Calculated properties

DFT-r2SCAN gives ordered SrIn0.5Ga1.5 in Cm a volume per atom of 25 Å³ per atom.

DFT-r2SCAN gives Hf3Pd2CuAl3 in P-62m a volume per atom of 17 Å³ per atom.

DFT-r2SCAN predicts that Li2LaNpO2Se2 in P4mm has a volume per atom of 18 Å³ per atom.

DFT-r2SCAN gives Ba2B2O5 in P-1 a volume per atom of 16 Å³ per atom.

r2SCAN+rVV10 gives Rb2TaBr4Cl2 in C2/m a volume per atom of 30 Å³ per atom.

r2SCAN+U gives YbMnF7 in P21 a volume per atom of 13 Å³ per atom.

DFT-r2SCAN gives Yb2Fe3Si5 in P4/mnc a volume per atom of 14 Å³ per atom.

r2SCAN+rVV10 predicts that Sr2GeSb2 in P21/c has a volume per atom of 32 Å³ per atom.